Calculated properties

formula & case & theory & remark & quadrupole coupling C_Q of ¹¹⁵In [MHz] \\
\hline
a-InGaZnO$_{4}$ at a low density of 5.24 g/cm³ & In atom (bonded to 4 O and 1 H; to 5 O without the defect; 1.81 Å from the defect) at an O vacancy holding one H (charge -1; as H on metal; the missing O was bonded to 1 In and 2 Zn; nearest metals Zn at 1.9 Å, In at 2.4 Å, Zn at 2.8 Å, Ga at 3.2 Å and Ga at 3.4 Å) & HSE06 on r2SCAN geometries & such values missed their lab check, which had only other elements; a learned potential made the glass; metals trap two of the electrons, and in HSE06 such forms are almost never as stable as charge +1 & 384 \\